With r2SCAN meta-GGA, we obtain for Ca<sub>2</sub>NSbSn in P4/mmm a number of electrons in occupied 5p states per Sb atom of 4.3, an occupied Sb 5p band center relative to the Fermi level of -2.72 eV, a number of electrons in occupied 2p states per N atom of 4.5 and an occupied N 2p band center relative to the Fermi level of -3.12 eV.